Relaxed structures from a DFT study of Al on Zn's site next to Mg on Zn's site in ZnO (P63mc)

They can include metastable forms, forms that only their symmetry keeps from distorting, and reference structures, such as a clean host or a free molecule. Many lattices were held, and may come from another functional. Learned potentials proposed many of the starting structures, and made any amorphous part.

A supercell with the defect (1 Al, 1 Mg, 36 O and 34 Zn atoms, charge +1), relaxed in r2SCAN:
72
Lattice="1.6177 -8.4059 -5.2115 -1.6177 8.4059 -5.2115 9.7063 0 -5.2115" pbc="T T T"
O 8.078 -0.932 -13.661
Zn 9.699 -1.865 -13.044
Zn 8.077 0.935 -13.038
O 8.085 -4.667 -11.067
O 6.452 -1.888 -11.053
O 9.717 -1.843 -11.061
O 4.845 0.941 -11.07
O 8.106 0.931 -11.054
O 8.1 6.544 -11.057
O 6.466 3.741 -11.048
Zn 6.486 -3.738 -10.417
Zn 9.71 -3.725 -10.439
Zn 1.629 -0.935 -10.426
Zn 4.852 -0.923 -10.413
Zn 8.078 -0.943 -10.431
Zn 3.237 1.878 -10.403
Zn 6.476 1.87 -10.429
Zn 4.839 4.673 -10.424
Zn 8.093 4.672 -10.436
O 8.074 -6.527 -8.452
O 9.708 -3.73 -8.46
O 8.091 -0.934 -8.454
O 8.091 4.673 -8.456
O 3.248 -3.752 -8.449
O 6.456 -3.746 -8.449
O 1.621 -0.924 -8.439
O 4.854 -0.924 -8.429
O 0.005 1.856 -8.441
O 3.236 1.868 -8.428
O 6.464 1.862 -8.441
O 1.632 4.661 -8.435
O 4.835 4.667 -8.437
Zn 6.475 -7.477 -7.824
Zn 1.613 -4.662 -7.815
Mg 4.854 -4.677 -7.84
Zn 8.094 -4.651 -7.816
Zn 3.232 -1.882 -7.828
Zn 6.481 -1.874 -7.826
Zn 9.71 -1.864 -7.824
Zn 1.616 0.933 -7.825
Zn 4.856 0.935 -7.822
Zn 8.094 0.932 -7.826
Zn -0.007 3.734 -7.837
Zn 3.236 3.731 -7.809
Zn 6.473 3.742 -7.838
Zn 1.62 6.531 -7.815
Zn 4.846 6.542 -7.824
O 3.251 -7.468 -5.859
O 4.856 -4.685 -5.88
O 0.008 3.724 -5.855
O 1.621 -4.673 -5.836
O 3.238 -1.87 -5.846
O 6.457 -1.852 -5.842
O 8.065 0.936 -5.843
O 1.766 1.013 -5.783
O 4.708 1.018 -5.78
O 3.236 3.56 -5.768
O 1.635 6.514 -5.835
Zn 1.614 -6.546 -5.218
Zn 3.248 -3.748 -5.211
Zn 1.628 -0.946 -5.215
Zn 4.845 -0.94 -5.215
Zn 8.093 -0.939 -5.217
Zn -0.002 1.872 -5.212
Al 3.235 1.857 -5.208
Zn 6.474 1.885 -5.212
Zn 1.599 4.661 -5.205
O 3.235 1.88 -3.414
O 1.63 -0.928 -3.244
O 4.843 -0.923 -3.244
O 0.012 1.869 -3.241
Zn 1.614 0.924 -2.613

A supercell with the defect (1 Al, 1 Mg, 36 O and 34 Zn atoms, charge +1), relaxed in HSE06:
72
Lattice="1.6177 -8.4059 -5.2115 -1.6177 8.4059 -5.2115 9.7063 0 -5.2115" pbc="T T T"
O 8.079 -0.934 -13.66
Zn 9.7 -1.865 -13.043
Zn 8.082 0.933 -13.038
O 8.085 -4.666 -11.064
O 6.452 -1.889 -11.052
O 9.718 -1.842 -11.058
O 4.846 0.94 -11.072
O 8.108 0.933 -11.053
O 8.096 6.545 -11.054
O 6.465 3.741 -11.048
Zn 6.488 -3.739 -10.414
Zn 9.711 -3.724 -10.438
Zn 1.627 -0.934 -10.427
Zn 4.852 -0.925 -10.416
Zn 8.078 -0.942 -10.43
Zn 3.239 1.878 -10.41
Zn 6.476 1.87 -10.43
Zn 4.839 4.673 -10.428
Zn 8.091 4.673 -10.435
O 8.078 -6.529 -8.452
O 9.709 -3.731 -8.457
O 8.089 -0.936 -8.452
O 8.091 4.672 -8.453
O 3.249 -3.753 -8.448
O 6.456 -3.747 -8.447
O 1.621 -0.924 -8.438
O 4.852 -0.924 -8.43
O 0.009 1.855 -8.44
O 3.237 1.868 -8.432
O 6.463 1.861 -8.44
O 1.633 4.661 -8.435
O 4.835 4.666 -8.438
Zn 6.479 -7.477 -7.829
Zn 1.613 -4.663 -7.815
Mg 4.855 -4.676 -7.841
Zn 8.094 -4.654 -7.817
Zn 3.232 -1.883 -7.829
Zn 6.477 -1.874 -7.826
Zn 9.709 -1.865 -7.823
Zn 1.622 0.933 -7.827
Zn 4.854 0.935 -7.825
Zn 8.093 0.931 -7.827
Zn -0.005 3.734 -7.837
Zn 3.237 3.729 -7.814
Zn 6.473 3.741 -7.837
Zn 1.619 6.53 -7.815
Zn 4.846 6.541 -7.826
O 3.252 -7.468 -5.861
O 4.855 -4.684 -5.882
O 0.006 3.727 -5.854
O 1.621 -4.673 -5.836
O 3.236 -1.87 -5.845
O 6.453 -1.85 -5.841
O 8.065 0.938 -5.842
O 1.768 1.016 -5.781
O 4.707 1.02 -5.78
O 3.237 3.56 -5.769
O 1.633 6.513 -5.833
Zn 1.615 -6.546 -5.22
Zn 3.248 -3.748 -5.214
Zn 1.629 -0.945 -5.213
Zn 4.841 -0.94 -5.214
Zn 8.09 -0.937 -5.217
Zn -0.001 1.876 -5.212
Al 3.236 1.861 -5.209
Zn 6.474 1.888 -5.212
Zn 1.599 4.66 -5.204
O 3.236 1.881 -3.416
O 1.629 -0.929 -3.242
O 4.842 -0.924 -3.243
O 0.012 1.868 -3.24
Zn 1.614 0.925 -2.616

A supercell with the defect (1 Al, 1 Mg, 36 O and 34 Zn atoms, charge +1), relaxed in PBEsol:
72
Lattice="1.6177 -8.4059 -5.2115 -1.6177 8.4059 -5.2115 9.7063 0 -5.2115" pbc="T T T"
O 8.079 -0.932 -13.662
Zn 9.699 -1.866 -13.043
Zn 8.079 0.934 -13.037
O 8.087 -4.668 -11.066
O 6.454 -1.886 -11.054
O 9.716 -1.844 -11.061
O 4.845 0.941 -11.07
O 8.106 0.932 -11.055
O 8.098 6.544 -11.056
O 6.466 3.741 -11.05
Zn 6.491 -3.736 -10.416
Zn 9.71 -3.724 -10.437
Zn 1.628 -0.934 -10.426
Zn 4.853 -0.925 -10.414
Zn 8.078 -0.941 -10.43
Zn 3.238 1.878 -10.401
Zn 6.476 1.87 -10.43
Zn 4.841 4.673 -10.422
Zn 8.091 4.673 -10.434
O 8.075 -6.529 -8.452
O 3.24 -3.747 -8.451
O 6.465 -3.742 -8.45
O 9.709 -3.73 -8.459
O 8.092 -0.933 -8.454
O 8.088 4.673 -8.456
O 1.619 -0.924 -8.441
O 4.853 -0.927 -8.431
O 0.004 1.857 -8.444
O 3.236 1.867 -8.426
O 6.465 1.862 -8.443
O 1.63 4.663 -8.434
O 4.837 4.667 -8.436
Zn 6.477 -7.481 -7.824
Zn 1.61 -4.661 -7.815
Mg 4.854 -4.676 -7.836
Zn 8.097 -4.654 -7.817
Zn 3.23 -1.88 -7.829
Zn 6.482 -1.873 -7.826
Zn 9.709 -1.866 -7.822
Zn 1.615 0.933 -7.828
Zn 4.858 0.933 -7.826
Zn 8.095 0.932 -7.826
Zn -0.005 3.734 -7.836
Zn 3.236 3.733 -7.811
Zn 6.473 3.74 -7.835
Zn 1.619 6.532 -7.814
Zn 4.848 6.542 -7.824
O 3.251 -7.467 -5.859
O 4.855 -4.683 -5.867
O 0.005 3.726 -5.856
O 1.622 -4.672 -5.837
O 3.237 -1.87 -5.847
O 6.458 -1.852 -5.843
O 8.067 0.937 -5.844
O 1.755 1.007 -5.79
O 4.719 1.011 -5.788
O 3.236 3.57 -5.77
O 1.633 6.516 -5.835
Zn 1.615 -6.544 -5.219
Zn 3.247 -3.746 -5.209
Zn 1.626 -0.947 -5.213
Zn 4.845 -0.943 -5.215
Zn 8.093 -0.937 -5.216
Zn -0.004 1.875 -5.211
Al 3.236 1.854 -5.213
Zn 6.476 1.886 -5.211
Zn 1.596 4.664 -5.205
O 3.236 1.871 -3.409
O 1.629 -0.93 -3.244
O 4.844 -0.926 -3.245
O 0.013 1.87 -3.241
Zn 1.613 0.922 -2.612

A supercell with the defect (1 Al, 1 Mg, 36 O and 34 Zn atoms, charge +1), relaxed in RPBE:
72
Lattice="1.6177 -8.4059 -5.2115 -1.6177 8.4059 -5.2115 9.7063 0 -5.2115" pbc="T T T"
O 8.077 -0.933 -13.663
Zn 9.699 -1.866 -13.046
Zn 8.074 0.935 -13.039
O 8.083 -4.665 -11.07
O 6.447 -1.889 -11.055
O 9.716 -1.841 -11.063
O 4.843 0.945 -11.068
O 8.106 0.931 -11.055
O 8.102 6.545 -11.057
O 6.465 3.743 -11.047
Zn 6.483 -3.739 -10.415
Zn 9.709 -3.722 -10.443
Zn 1.633 -0.933 -10.424
Zn 4.852 -0.919 -10.41
Zn 8.073 -0.945 -10.433
Zn 3.238 1.884 -10.394
Zn 6.477 1.871 -10.429
Zn 4.835 4.673 -10.427
Zn 8.095 4.671 -10.439
O 8.072 -6.526 -8.452
O 9.706 -3.729 -8.462
O 8.089 -0.937 -8.455
O 8.093 4.672 -8.458
O 3.255 -3.76 -8.447
O 6.448 -3.753 -8.446
O 1.623 -0.927 -8.437
O 4.853 -0.926 -8.426
O 0.005 1.853 -8.441
O 3.237 1.869 -8.419
O 6.466 1.861 -8.44
O 1.632 4.662 -8.436
O 4.833 4.668 -8.439
Zn 6.469 -7.471 -7.823
Zn 1.615 -4.663 -7.814
Mg 4.854 -4.685 -7.84
Zn 8.092 -4.65 -7.817
Zn 3.233 -1.891 -7.83
Zn 6.48 -1.881 -7.827
Zn 9.712 -1.862 -7.825
Zn 1.616 0.93 -7.819
Zn 4.86 0.933 -7.816
Zn 8.098 0.931 -7.828
Zn -0.007 3.734 -7.842
Zn 3.236 3.735 -7.8
Zn 6.473 3.743 -7.841
Zn 1.62 6.532 -7.814
Zn 4.842 6.545 -7.827
O 3.255 -7.466 -5.856
O 4.855 -4.686 -5.889
O 0.009 3.723 -5.859
O 1.622 -4.674 -5.834
O 3.237 -1.871 -5.847
O 6.457 -1.851 -5.843
O 8.064 0.936 -5.845
O 1.766 1.013 -5.782
O 4.71 1.02 -5.78
O 3.236 3.561 -5.765
O 1.637 6.513 -5.833
Zn 1.614 -6.549 -5.219
Zn 3.252 -3.748 -5.212
Zn 1.627 -0.943 -5.216
Zn 4.845 -0.935 -5.219
Zn 8.094 -0.94 -5.219
Zn 0.001 1.869 -5.215
Al 3.236 1.858 -5.208
Zn 6.472 1.886 -5.214
Zn 1.602 4.659 -5.204
O 3.235 1.886 -3.414
O 1.631 -0.925 -3.244
O 4.84 -0.918 -3.246
O 0.016 1.868 -3.242
Zn 1.622 0.929 -2.61
